Simulation summary

With PBEsol, we obtain for Pb3Be3S2Se4 in Cm (+1.5% uniaxial strain along [010], other dimensions held) an absorption edge at α = 10 μm⁻¹ of 1.866 eV, a reflectivity at 589 nm of 33.05 %, an index of refraction at 589 nm of 3.584, an extinction coefficient at 589 nm of 0.632, an index of refraction at 193 nm of 1.617 and an extinction coefficient at 193 nm of 2.063.

Calculations on Ti$_{4}$Mg$_{2}$CN in #164 (on the lattice of Mg2Zr4CN) with r2SCAN yield an average DOS within approximately ±0.2 eV of the Fermi level of 0.819 states/eV per atom.

Calculations on ordered Zr$_{0.75}$Ti$_{0.25}$O$_{2}$ in #215 (at 5 GPa) with TM (remark: doubtful) yield an average electron effective mass of 2.77 m₀.

With HSE06, we obtain for Ti$_{2}$CaO$_{5}$ in #2 an absorption edge at α = 10 μm⁻¹ of 4.778 eV, a reflectivity at 589 nm of 13.32 %, an index of refraction at 589 nm of 2.150, an extinction coefficient at 589 nm of 0.000, an index of refraction at 193 nm of 2.304 and an extinction coefficient at 193 nm of 0.993.

Calculations on PbCu$_{2}$Zr in #194 with MACE-MPA-0 (machine-learned potential) yield a wavenumber of the lowest-lying optical phonon at the Brillouin zone centre (negative if imaginary) of 66.16 cm⁻¹.

Calculations on Ag$_{2}$PdY$_{3}$ in #123 with r2SCAN yield a formation energy of -0.53 eV atom⁻¹.

With PBEsol, we obtain for Y$_{4}$SbTe$_{3}$S in #8 (on the lattice of Sc4SbTe3S) an average DOS within approximately ±0.2 eV of the Fermi level of 0.229 states/eV per atom.

Calculations on In$_{3}$MgBa$_{4}$ in #166 with PBEsol yield a formation energy of -0.34 eV atom⁻¹.

Calculations on Nb4C3P in R-3m with PBEsol yield a volume per atom of 12.2 Å^3/atom.

With PBEsol+DMFT, we obtain for CoIrLu$_{2}$ in #123 (at 10 GPa) a maximum PM-phase persistent d-shell moment of 0.396 Bohr magnetons, a largest unscreened (instantaneous) d-shell local moment of 1.466 Bohr magnetons and a quasiparticle mass renormalization of 1.659.

With AM05, we obtain for Nb$_{2}$HfN in #129 (remark: doubtful: the average over energy may be far from the value at the Fermi level itself, and can even change the other way) an average DOS within approximately ±0.2 eV of the Fermi level of 0.792 states/eV per atom.

With r²SCAN+rVV10, we obtain for C$_{6}$H$_{8}$O$_{4}$ in #2 (remark: doubtful) an average electron effective mass of 3.42 m₀.

Calculations on FeZnO$_{2}$ in #47 with PBEsol+DMFT yield a maximum PM-phase persistent d-shell moment of 3.846 Bohr magnetons and a largest unscreened (instantaneous) d-shell local moment of 3.866 Bohr magnetons.

With HSE06, we obtain for Na$_{2}$CaI$_{4}$ in #12 (remark: doubtful) an average electron effective mass of 0.69 m₀.

Calculations on Ni$_{3}$Pt$_{2}$Pd$_{3}$ in #160 with MACE-MPA-0 (machine-learned potential) yield a volume per atom of 14.0 Å^3/atom.

With r2SCAN, we obtain for C$_{4}$H$_{5}$N$_{3}$O$_{5}$ in #2 (at 1 GPa) (remark: doubtful) a hole effective mass (harmonic mean over directions) of 3.108 m₀.